Computed values

| Formula | Space group | System | Functional | Remark | Result |
|---|---|---|---|---|---|
| Pb2BiLa3Sn2O12 | No. 146 | - | HSE | doubtful: it includes the strain energy of another functional's geometry | mixing enthalpy with respect to R3 SnBi2PbO6 and R3 SnLa2PbO6 11.84 meV atom⁻¹ |
| GaZn3Ag12 | No. 123 | neutral zinc vacancy defect (VZn) (site 2 of 2), 32-atom supercell | HSE | - | electronic DOS in a window of about ±0.4 eV centered on the Fermi energy 0.230 states/eV per atom |